DFT results

r2SCAN meta-GGA predicts that CaCu2Al5 in Immm, no. 71 has a DOS(E_F) of 0.25 per eV per atom. r2SCAN meta-GGA gives CoNiRh in P21/m, no. 11 a magnitude of e²qQ/h at the Ni site of 4.70 MHz, a maximum nickel nuclear quadrupole resonance (NQR) frequency of 2.52 MHz, a V_zz at the Rh nucleus of 1.93 ×10²¹ V/m² and a Rh-site field-gradient asymmetry parameter of 0.34. r2SCAN meta-GGA predicts that Ca4Pt3Ge in Pmm2, no. 25 has a mean atoms-in-molecules (AIM) basin volume for Ca of 14.5 Å³, a mean atoms-in-molecules (AIM) basin volume for Pt of 34.3 Å³ and a mean atoms-in-molecules (AIM) basin volume for Ge of 29.8 Å³. r2SCAN meta-GGA gives Sr2TaNb4O9 in P4/mmm, no. 123 a C11 of 444 GPa, a C12 of 95.0 GPa, a C13 of 97.0 GPa, a C33 of 338 GPa, a C44 of 80.5 GPa and a C66 of 105 GPa. r2SCAN meta-GGA predicts that Sc3Hf3TaN8 in R-3m, no. 166 has a formation energy of -1.9 eV atom⁻¹. r2SCAN meta-GGA predicts that PtAu4 in I4/m has a N(E_F) with SOC of 0.33 per eV per atom. r2SCAN meta-GGA gives Tl2Cr3Se6 in C2/m, no. 12 a formation energy of -0.7 eV atom⁻¹. r2SCAN meta-GGA gives Li2Nb4O11 in C2/c, no. 15 an energy above the convex hull of 47 meV per atom, a cohesive energy E_c of 6.33 eV atom⁻¹ and a density ρ of 4.54 g cm⁻³. r2SCAN meta-GGA gives Sc4SiSe3 in P2/c, no. 13 (remark: metallic, and in good metals electrons carry most of the heat) a ratio of bulk to shear moduli (K/G) of 1.53, a longitudinal speed of sound of 5.86 km s⁻¹, a sound velocity v_T (shear mode) of 3.46 km s⁻¹, an average sound velocity of 3.83 km s⁻¹, a Debye temp. of 417 K and a minimal lattice thermal conductivity (k_min) of 0.95 W/m·K. r²SCAN+rVV10 gives Rb2CaUSe4 in P2/m a mean atoms-in-molecules (AIM) basin volume for Rb of 28.6 Å³, a mean atoms-in-molecules (AIM) basin volume for Ca of 14.1 Å³, a mean atoms-in-molecules (AIM) basin volume for U of 21.3 Å³ and a mean atoms-in-molecules (AIM) basin volume for Se of 39.1 Å³. r2SCAN meta-GGA gives ScMnCoC2 in I-4m2, no. 119 a volume per atom of 10 Å³/atom. r2SCAN meta-GGA gives Sc4Ru3Cu in P4/mmm a ρ × λ (worst axis) of 13.0 ×10⁻¹⁶ Ω m². r2SCAN meta-GGA gives NaLiPaS3 in P21/m a largest sphere-integrated spin magnetic moment of 0.89 μ_B. r²SCAN+rVV10 gives gallium(II) selenide in C2/m, no. 12 a C44 of 15.9 GPa, a C55 of 16.6 GPa, a C66 of 20.0 GPa, a C15 of 9.2 GPa, a C25 of 8.3 GPa and a C35 of 15.9 GPa. r2SCAN meta-GGA predicts that V3W3B8 in Pmm2, no. 25 has a DOS(E_F) of 0.32 per eV per atom. r2SCAN meta-GGA predicts that WMoRu6 in P-6m2, no. 187 has a N(E_F) with SOC of 1.00 per eV per atom.